First-principles data

Ir3Pt2P2 [P6_3/mmc, #194] by r2SCAN+rVV10 -> density 16.08 g/cm³, energy above competing phases 250 meV/atom, cohesive energy 6.18 eV/atom, states at Fermi level 0.40 per eV per atom
Ba4Mo2TcO12 [R-3m, #166] by r2SCAN+U -> largest atomic moment 1.59 μB, magnetisation 0.00 T, lead of parallel spins over the best other order -53 meV per magnetic atom
Co3Ni [Pmmn, #59] by r2SCAN meta-GGA -> energy of formation -0.01 eV/atom
Na4MnO4 [Fmm2, #42] by r2SCAN+U -> energy of formation -1.59 eV/atom
LaAg3SnO5 [P1, #1] by r2SCAN+rVV10 -> net moment 0.00 μB/atom
InHfPSe6 [P-1, #2] by r2SCAN+rVV10 -> volume 26.3 Å³/atom
W2CuSn [P3, #143] by r2SCAN meta-GGA -> density 12.00 g/cm³, energy above competing phases 71 meV/atom, cohesive energy 5.70 eV/atom, states at Fermi level 0.32 per eV per atom
Ir2Si3 [Pnma, #62] by r2SCAN meta-GGA -> density 10.73 g/cm³, energy above competing phases 60 meV/atom, cohesive energy 6.28 eV/atom, states at Fermi level 0.17 per eV per atom